| Formula | System | Method | Remark | Change from spin-orbit coupling in the Fermi level's depth in the band (undoped host with as many electrons in rigid bands) [eV] |
|---|---|---|---|---|
| F-43m BP with [Se_P] = 2.7×10²¹ cm⁻³ (6.25% of P sites) | periodic array of neutral dopants, at the undoped r2SCAN lattice | r²SCAN | not checked against measurements | 0.000 |